DFT results

According to r2SCAN with a full core hole, an O atom (neighbours Ga at 1.83 Å (which has 4 O), Ga at 1.88 Å (4 O), Zn at 2.07 Å (5 O); 3.77 Å from the defect) at an O vacancy (charge 0; the missing O was bonded to 1 In, 2 Ga and 1 Zn; nearest metals Zn at 1.5 Å, Ga at 1.7 Å, Ga at 2.3 Å, In at 2.4 Å and Ga at 3.7 Å) in amorphous InGaZnO₄ with a low mass density of 5.53 g cm⁻³ (1 eV broadening, energies calibrated against the measured ZnO peak) (remark: not checked against measurements; a learned potential made the glass) has an absolute height of the 1st of 2 peaks in the oxygen K-edge absorption spectrum of 1.34 Mb and an O K-edge XANES peak height (absolute cross section, 2nd of 2 peaks) of 0.77 Mb.

According to r2SCAN with half a core hole, an O atom (neighbours Zn at 2.02 Å (which has 4 O), Zn at 2.04 Å (4 O), Zn at 2.05 Å (4 O), In at 2.20 Å (5 O); 2.07 Å from the defect) at an O vacancy (charge +2; the missing O was bonded to 1 In and 3 Zn; nearest metals Zn at 1.9 Å, In at 2.6 Å, Zn at 2.7 Å, Zn at 2.7 Å and Zn at 3.1 Å) in a-InZnO (In:Zn = 1:3) (1 eV broadening, energies calibrated against the measured ZnO peak) (remark: not checked against measurements; a learned potential made the glass) has an absolute height of the 1st of 3 peaks in the oxygen K-edge absorption spectrum of 1.17 Mb, an O K-edge XANES peak height (absolute cross section, 2nd of 3 peaks) of 0.86 Mb and an O K-edge absorption cross section at the 3rd of 3 peaks of 0.66 Mb.